Crystal; System; Method; Remark; Ferroelectric switching barrier [meV per formula unit]
polar orthorhombic ZrO₂ (space group Pca2₁); (111) film under -1% biaxial strain, lowest of the unconstrained polarization-reversal paths found, 32 f.u. reversed; LDA; not checked against measurements; 36.8